{"compound": "MgGeS₂", "space_group": "P4/mmm, No. 123", "method": "LAK", "formation energy per atom [eV atom⁻¹]": -0.82}
{"compound": "LaZn2In", "space_group": "Pmma", "method": "PBEsol", "formation energy per atom [eV atom⁻¹]": -0.40}
{"compound": "Cu4Al2InBS8", "space_group": "C2", "system": "-1% biaxial strain in the (001) plane", "method": "r2SCAN", "unit-cell parameter a [Å]": 7.347, "lattice parameter b [Å]": 10.24, "cell parameter along the c axis [Å]": 7.516, "ρ_calc [g/cm3]": 4.055, "⟨dNN⟩ [Å]": 2.175, "minimum distance from Cu to its nearest neighbors [Å]": 2.258}
{"compound": "MgMoN₂", "space_group": "P6̄m2, No. 187", "method": "r2SCAN", "DOS within ~0.4 eV of EF [states/eV per atom]": 0.368, "energy per atom referenced to the P63/mmc atomic arrangement [meV atom⁻¹]": 487.2}
{"compound": "PtIrGeSi", "space_group": "Pm, No. 6", "system": "-1.5% biaxial strain in the (010) plane", "method": "PBEsol", "volume per atom [A^3/atom]": 14.9}
{"compound": "RbKCu₂H₄", "space_group": "F4̄3m, No. 216", "method": "r2SCAN0", "volume per atom [A^3/atom]": 14.2}
{"compound": "tungsten disilicide (WSi₂)", "space_group": "Pnma, No. 62", "system": "+1.6% biaxial strain in the (001) plane", "method": "HSE06", "calculated bandgap energy [eV]": 0.00, "measured": "WSi2 (hexagonal, P6222): band gap 0.4 eV (film, thermal gap from intrinsic region above 800 K, metastable phase, sheet resistivity vs temperature)"}
{"compound": "TiGe₃", "space_group": "Cmcm, No. 63", "method": "GAM", "volume per atom [A^3/atom]": 16.6}
{"compound": "51R-SiC", "space_group": "R3m", "system": "+3.6% uniaxial strain along [0001]", "method": "PBEsol", "energy difference ΔE with respect to the unstrained lattice [meV atom⁻¹]": 21.23, "σ (uniaxial, tension positive) [GPa]": 17.93}
{"compound": "CuHf", "space_group": "Pm3̄m, No. 221", "method": "r2SCAN", "DOS within ~0.2 eV of EF [states/eV per atom]": 1.526, "mean Fermi velocity ⟨vF⟩ [10⁵ m/s]": 2.503, "maximum local spin moment [μB]": 0.000}
{"compound": "nickel disilicide (NiSi₂)", "space_group": "Fm3̄m, No. 225", "system": "-0.75% biaxial strain in the (001) plane", "method": "r2SCAN", "remark": "without LO-TO splitting", "highest optical phonon frequency at Γ [cm⁻¹]": 341}
{"compound": "Ti₂Co₃Ni₂Al₃", "space_group": "P4mm, No. 99", "system": "+4.5% uniaxial strain along [100]", "method": "PBEsol", "calculated bandgap energy [eV]": 0.00}
{"compound": "NiCu₅", "space_group": "Cmmm, No. 65", "system": "at 10 GPa", "method": "PBEsol", "volume per atom [A^3/atom]": 10.6}
{"compound": "Y₅Mo₂O₁₂", "space_group": "C2/m, No. 12", "system": "-1.5% uniaxial strain along [100]", "method": "PBEsol+DMFT", "largest long-lived d-shell local moment in the paramagnetic state [μB]": 0.333, "largest instantaneous d-electron local moment [μB]": 1.571}
{"compound": "ZnTl₃AsSe₄", "space_group": "P1, No. 1", "system": "-0.5% biaxial strain in the (001) plane", "method": "r2SCAN", "energy difference ΔE with respect to the unstrained lattice [meV atom⁻¹]": 0.291, "half-trace of the in-plane stress tensor (compression negative) [GPa]": -0.275}
{"compound": "La₃Mg₄Y", "space_group": "P4/mmm, No. 123", "method": "PBEsol", "volume per atom [A^3/atom]": 29.0}
{"compound": "Pb₂SeTe", "system": "nanosheet", "method": "PBEsol", "remark": "doubtful", "electron effective mass m* [m_0]": 0.18}
{"compound": "Cu₂SiSe₃", "space_group": "P2₁/c, No. 14", "system": "-0.75% biaxial strain in the (001) plane", "method": "M11", "calculated minimum direct energy gap [eV]": 6.720}
{"compound": "CuNCO", "space_group": "Pm, No. 6", "method": "RPA@r2SCAN", "remark": "doubtful: it includes the strain energy of another functional's geometry", "formation energy per atom [eV atom⁻¹]": 0.49}
{"compound": "Li2CrBr4", "space_group": "C2/m", "system": "-0.8% biaxial strain in the (010) plane", "method": "r2SCAN", "electron effective mass m* [m_0]": 1.69}
{"compound": "PbSiC₃", "space_group": "R3m, No. 160", "system": "on the lattice of GeSiC3", "method": "LDA", "DOS within ~0.2 eV of EF [states/eV per atom]": 0.160}
{"compound": "LiAs₃O₈", "space_group": "C2/m, No. 12", "system": "+1.5% biaxial strain in the (001) plane", "method": "PBEsol", "calculated minimum direct energy gap [eV]": 1.294}
{"compound": "HgZnSeTe", "space_group": "P3m1, No. 156", "method": "PBEsol0", "calculated bandgap energy [eV]": 0.89}
{"compound": "RbKGe₂H₆", "space_group": "Pm, No. 6", "method": "r2SCAN+rVV10", "formation energy per atom [eV atom⁻¹]": -0.19}